{"formula": "Ho-substituted polar orthorhombic HfO₂ with Ho on 12.5% of cation sites and 3.12% of the O sites vacant to compensate it", "case": "zero pressure, one Hf₂₈Ho₄O₆₂ SQS", "xc": "DFT (r2SCAN)", "average clamped static dielectric constant": 22.2, "static dielectric constant for E ∥ a (long axis), clamped cell": 19.4, "strain-clamped static dielectric constant εbb": 22.8, "εc at fixed strain (static, polar axis)": 24.4}
{"formula": "periodic (110) heterostructure of alternating BaTiO₃ and BaSnO₃ perovskite layers", "case": "1/1 stacking of cation planes, stress-free, space group P4mm, pseudocubic axes a ≤ b, single domain, 0 K, fixed strain", "xc": "DFT (PBEsol)", "remark": "the same calculation in r2SCAN+rVV10 missed its lab check", "Tr(ε_static)/3": 29.0, "static dielectric constant along the stacking direction": 32.6, "static relative permittivity along the a axis": 32.6, "εb(0)": 32.6, "static dielectric constant along c": 21.8}
{"formula": "12.5 cat.% Gd + 6.25 cat.% Si co-doped tetragonal Hf₀.₅Zr₀.₅O₂ (P42/nmc) with compensating O vacancies on 3.12% of O sites", "case": "zero pressure, one Hf₁₃Zr₁₃Gd₄Si₂O₆₂ SQS", "xc": "DFT (r2SCAN)", "remark": "the same calculation in r2SCAN+rVV10 missed its lab check; the tetragonal cell is distorted, and is tetragonal only on average", "average clamped static dielectric constant": 31.6, "lowest principal low-frequency permittivity at constant strain, electronic plus ionic": 26.8, "middle principal static relative permittivity at fixed strain": 33.3, "largest principal static εr at constant strain": 34.6}
{"formula": "(La, Ta) co-doped monoclinic Hf₀.₅Zr₀.₅O₂ (P21/c) with 6.25% La and 6.25% Ta on the cation sites", "case": "coherent with the (001) plane of the polar phase at +2% biaxial strain, in its own most stable orientation, one SQS supercell (Hf₁₄Zr₁₄La₂Ta₂O₆₄)", "xc": "r2SCAN+rVV10", "remark": "not checked against measurements", "average clamped static dielectric constant": 20.7, "strain-clamped static permittivity along the film normal, with both the long axis and the twofold axis in the plane of the film": 24.1, "mean electronic dielectric constant": 4.74, "lowest principal low-frequency permittivity at constant strain, electronic plus ionic": 16.7, "middle principal static relative permittivity at fixed strain": 20.7, "largest principal static εr at constant strain": 24.8}
{"formula": "layered La-doped Pca2₁ HfO₂, La on 6.25% of cation sites filling adjacent cation planes ⊥ b in turn, with compensating vacancies on 1.56% of O sites", "case": "Hf₃₀La₂O₆₃ supercell, cell shape and volume relaxed to zero stress", "xc": "DFT (PBEsol)", "average clamped static dielectric constant": 24.0, "static dielectric constant for E ∥ a (long axis), clamped cell": 21.2, "strain-clamped static dielectric constant εbb": 25.7, "εc at fixed strain (static, polar axis)": 25.1}
{"formula": "Y/V co-substituted Pca2₁ HfO₂ (Y on 6.25% of cation sites, V on 6.25% of cation sites)", "case": "zero pressure, one Hf₂₈Y₂V₂O₆₄ SQS", "xc": "DFT (PBEsol)", "average clamped static dielectric constant": 27.2, "static dielectric constant for E ∥ a (long axis), clamped cell": 27.2, "strain-clamped static dielectric constant εbb": 27.2, "εc at fixed strain (static, polar axis)": 27.2}
{"formula": "yttrium- and chlorine-doped tetragonal Hf₀.₅Zr₀.₅O₂ (space group P42/nmc) with Y on 6.25% of the cation sites and Cl on 3.12% of the anion sites", "case": "zero pressure, one Hf₁₅Zr₁₅Y₂O₆₂Cl₂ SQS", "xc": "DFT (r2SCAN)", "remark": "the same calculation in r2SCAN+rVV10 missed its lab check; the tetragonal cell is distorted, and is tetragonal only on average", "average clamped static dielectric constant": 47.6, "lowest principal low-frequency permittivity at constant strain, electronic plus ionic": 19.8, "middle principal static relative permittivity at fixed strain": 55.0, "largest principal static εr at constant strain": 68.1}
{"formula": "P21/c ZrO₂ co-doped with 6.25% Sc on the cation sublattice and 3.12% H on the anion sublattice", "case": "zero pressure, one Zr₃₀Sc₂O₆₂H₂ SQS", "xc": "DFT (LDA)", "average clamped static dielectric constant": 18.8, "lowest principal low-frequency permittivity at constant strain, electronic plus ionic": 15.7, "middle principal static relative permittivity at fixed strain": 19.7, "largest principal static εr at constant strain": 21.1}
{"formula": "perovskite SrHfO₃ supercell of 8 formula units with 1 Hf replaced by Zn and 1 O removed", "case": "lowest-energy config. found, stress = 0, SG P1, pseudocubic a ≤ b ≤ c, single domain, 0 K, const. strain", "xc": "DFT (LDA)", "remark": "the same calculation in r2SCAN+rVV10 missed its lab check", "Tr(ε_static)/3": 24.7, "static relative permittivity along the a axis": 26.5, "εb(0)": 24.1, "static dielectric constant along c": 23.6}
{"formula": "monoclinic P21/c Hf₀.₂₅Zr₀.₇₅O₂ with 6.25% cation-site Ca doping and 3.12% of O sites vacant for charge compensation", "case": "zero pressure, one Zr₂₃Hf₇Ca₂O₆₂ SQS", "xc": "r2SCAN+rVV10", "average clamped static dielectric constant": 18.7, "lowest principal low-frequency permittivity at constant strain, electronic plus ionic": 15.6, "middle principal static relative permittivity at fixed strain": 19.7, "largest principal static εr at constant strain": 20.8}
{"formula": "perovskite-phase SrZrO₃ with 1 yttrium substituted for zirconium and 1 hydrogen interstitial for every 8 formula units", "case": "lowest-energy config. found, stress = 0, SG P1, pseudocubic a ≤ b ≤ c, single domain, 0 K, const. strain", "xc": "DFT (LDA)", "remark": "the same calculation in r2SCAN+rVV10 missed its lab check; the cell is polar, so this may be a frozen ferroelectric's response", "Tr(ε_static)/3": 31.6, "static relative permittivity along the a axis": 31.8, "εb(0)": 30.1, "static dielectric constant along c": 33.0}
{"formula": "periodically repeated stack of (001)-oriented TiO₂ and SiO₂ layers on a common anatase lattice", "case": "alternating 2 and 1 cation layers, stress-free, SG C2/c, undistorted anatase axes (a ≤ b), single-domain, T = 0 K, clamped lattice", "xc": "r2SCAN+rVV10 with PBEsol's Born charges and ε∞", "remark": "this method missed its lab check", "Tr(ε_static)/3": 17.0, "static dielectric constant along the stacking direction": 13.0, "static relative permittivity along the a axis": 18.9, "εb(0)": 18.9, "static dielectric constant along c": 13.1}